Computed values

- TiTaGe2Si2 (F222, #22), -0.8% (001) biaxial strain: DFT (LDA) lattice constant a 4.793 Å, lattice constant b 8.277 Å, lattice constant c 8.706 Å, density 8.275 g/cm³, mean distance to the nearest neighbour 2.567 Å, shortest distance from Ta to its first shell of neighbours 2.597 Å
- Li2SiWO6 (P4/m): DFT-PBEsol calculated smallest direct gap 2.321 eV